Computed values

| Formula | Symmetry | Case | Method | Result |
|---|---|---|---|---|
| Ta2PtPd | Cmmm | +1% biaxial strain in the (001) plane | WC | density of states N(E) averaged over approximately EF ± 0.2 eV 0.646 states/eV per atom; average electron speed at the Fermi level 5.391 10⁵ m/s |
| AsF6O2Pt | Cmmm, #65 | - | r²SCAN+rVV10 | density of states N(E) averaged over approximately EF ± 0.2 eV 0.384 states/eV per atom; spin polarisation near the Fermi level -90.27 %; largest local spin magnetic moment μ_spin 0.329 Bohr magnetons |
| PtTe5 | P2/m, #10 | +1.12% shear strain between [010] and [100] | r²SCAN+SOC | density of states N(E) averaged over approximately EF ± 0.2 eV 0.231 states/eV per atom; strain energy 0.384 meV per atom; shear stress τ 0.362 GPa |
| CrB-type vanadium monoboride | Cmcm, #63 | -0.8% uniaxial strain along [010] | LAK | density of states N(E) averaged over approximately EF ± 0.2 eV 0.287 states/eV per atom; average electron speed at the Fermi level 4.075 10⁵ m/s; strain energy 1.303 meV per atom; uniaxial stress (tension positive) -5.330 GPa |